DFT results

formula; symmetry; method; remark; mixing enthalpy with respect to P1 AlPOSe3 and P1 AlPOTe3 [meV per atom]
AlPOTeSe2; P1; LDA; doubtful: it includes the strain energy of another functional's geometry; 7.199